Simulation summary

Task: estimate the BLYP result for AlY$_{3}$N [Pm-3m].
Answer: average DOS within approximately ±0.2 eV of the Fermi level 0.424 states/eV per atom

Task: estimate the LDA (VWN) result for PdGeSe$_{4}$ [P2/m].
Answer: average DOS within approximately ±0.2 eV of the Fermi level 0.236 states/eV per atom